{"formula": "Cs2NiBr5", "sg": "No. 107", "xc": "DFT (LDA)", "largest spin moment on one atom [μB]": 0.601}